With PBE+U, we obtain for La₃V₅SiO₁₄ [No. 1] a net magnetic moment μ of 0.43 μB per atom. With DFT (PBEsol), we obtain for ordered W₀.₅Mo₀.₅N [No. 25] (shear strain of +4.5% between the [001] and [100] directions) a mean NN distance of 2.152 angstrom, a d_min(W–first shell) of 2.143 angstrom and a d_max from W to its first coordination shell of 2.199 angstrom. With MACE-MPA-0 (machine-learned potential), we obtain for Os4GeSi3 [R3] (+1.5% biaxial strain in the (11-20) plane) a total energy per atom referenced to zero strain of 6.122 meV atom⁻¹ and an average in-plane stress (tensile positive) of 4.724 GPa. With DFT (PBEsol), we obtain for ScAl₅N₆ [No. 156] a B_0 of 188 GPa. With rigid-ion Morse (force field), we obtain for ZnSnO₃ [No. 161] an atomic volume of 11.0 Å3/atom. Calculations on ordered W₀.₅Mo₀.₅O₃ [No. 103] (-0.75% (001) biaxial strain) with DFT (r2SCAN) (remark: doubtful) yield an electron effective mass of 0.30 m_0. Calculations on MoP [No. 187] (-0.75% (0001) biaxial strain) with DFT-LDA yield a density of states N(E) averaged over approximately E_F ± 0.2 eV of 0.361 states/eV per atom, an average Fermi velocity of 6.632 10⁵ m/s, a total energy per atom referenced to zero strain of 2.117 meV atom⁻¹ and an average in-plane stress (tensile positive) of -3.110 GPa. With DFT (PBE), we obtain for NbWCo₆ [No. 187] a density of states N(E) averaged over approximately E_F ± 0.2 eV of 0.811 states/eV per atom, a spin polarization near E_F of 5.38 % and a highest spin magnetic moment among all atomic sites of 0.440 Bohr magnetons. Measurements on GaP (phase not stated) find a band gap of 2.26 eV (indirect, p-type). Calculations on GaP [No. 166] with r²SCAN+D4 yield a calculated band gap of 1.01 eV. Calculations on InAlO₃ [No. 221] with DFT (PBE) (remark: doubtful) yield a density of states N(E) averaged over approximately E_F ± 0.2 eV of 0.270 states/eV per atom. Calculations on a 2D sheet of BiCl₃ with SevenNet-0+D3(BJ) (machine-learned potential) (remark: without LO-TO splitting) yield a maximum zone-center phonon frequency (no LO-TO splitting) of 252 cm^-1. Calculations on PbSi₃CGe₃ [No. 160] (at p = 3 GPa) with DFT (PBEsol) yield a density of states N(E) averaged over approximately E_F ± 0.2 eV of 0.255 states/eV per atom. In experiments on AgF (Fm-3m), the smallest direct gap is 4.63 eV (single crystal, direct transition at zone centre). Calculations on AgF [No. 194] with DFT (r2SCAN) (remark: doubtful: the gap is so narrow that the bands may be crossed or inverted) yield a calculated lowest direct band-gap energy E_dir of 0.583 eV. With DFT (PBEsol), we obtain for InScO3 [R32] a second-order elastic constant C33 of 223.4 GPa, a second-order elastic constant C44 of 67.20 GPa, a Poisson's ratio (Hill) of 0.326, a v_L (polycrystal) of 6.819 km s⁻¹, a speed of sound (shear waves, polycrystal) of 3.468 km s⁻¹ and a Debye temperature from elastic constants of 501.2 K. Calculations on Zn₂HfSiO₆ [No. 146] with MACE-MPA-0 (machine-learned potential) (remark: without LO-TO splitting) yield a maximum zone-center phonon frequency (no LO-TO splitting) of 759 cm^-1. Calculations on ordered Ge₀.₅Si₀.₅O₂ [No. 5] (at p = 12 GPa) with PBE0@PBE yield a calculated lowest direct band-gap energy E_dir of 7.061 eV.